Computed values

r2SCAN+rVV10 run on acetylacetone in its enol form on bare Cu(100), coverage 0.99 per nm², intact finished: shortest bond from adsorbate C to surface Cu = 2.06 Å, shortest bond from adsorbate O to surface Cu = 2.00 Å, largest change in C-O bond length on adsorption = 0.105 Å, largest change in C-C bond length on adsorption = 0.078 Å, largest change in O-H bond length on adsorption = -0.028 Å